Simulation summary

1. Ir2 Rh1 Sn2 Y3 Zn1 in Amm2: r²SCAN imaginary part of the interband dielectric function at 3 eV 15, imaginary part of the interband dielectric function at 5 eV 8.9
2. YPt5Sb in P4/mmm: r²SCAN imaginary part of the interband dielectric function at 3 eV 15, imaginary part of the interband dielectric function at 5 eV 7.7
3. Ag1 Ba2 In1 in P4/mmm: r²SCAN imaginary part of the interband dielectric function at 3 eV 6.8, imaginary part of the interband dielectric function at 5 eV 3.7
4. Pt2 Si3 in Pnma: r²SCAN imaginary part of the interband dielectric function at 0.5 eV 34, imaginary part of the interband dielectric function at 0.75 eV 28, imaginary part of the interband dielectric function at 1 eV 22, imaginary part of the interband dielectric function at 1.25 eV 19, imaginary part of the interband dielectric function at 1.5 eV 19, imaginary part of the interband dielectric function at 2 eV 18
5. B3 Pt5 Rh1 in C2/m: r²SCAN imaginary part of the interband dielectric function at 3 eV 11, imaginary part of the interband dielectric function at 5 eV 12
6. Mo1 Rh3 V1 in C2/c: r²SCAN imaginary part of the interband dielectric function at 3 eV 28, imaginary part of the interband dielectric function at 5 eV 8.1
7. Ni5 Pt4 Rh1 in P4/mmm: r²SCAN imaginary part of the interband dielectric function at 3 eV 12, imaginary part of the interband dielectric function at 5 eV 5.1
8. RhPtIn4 in P4/mmm: r²SCAN imaginary part of the interband dielectric function at 3 eV 13, imaginary part of the interband dielectric function at 5 eV 4.8